Simulation summary

## Ge(100)-(2×1) with one OH and one H coadsorbed on each dimer in a non-alternating arrangement along the row, C atom (in C5H2F6O2; bonded to H and 2 C) of reacted hexafluoroacetylacetone (enol) (turned into C5H3F6O3 (with OH from the slab, on Ge)), adsorption density 0.78 nm⁻²
HSE06 ΔSCF on r²SCAN+rVV10 geometries results
remark: not checked against measurements; other products may be lower
C 1s BE shift from C bonded to H and 2 C in Hhfac vapor: -2.25 eV

## HfO2 [Pca21], Sr on Hf's site next to interstitial H, charge -1, C1 symmetry, local vibrational mode: the 2nd highest of 3, a bend or wag of H across its bond to O
HSE06 at r²SCAN's lattice results
remark: the structure may be metastable in r2SCAN
ω_harm: 982 cm⁻¹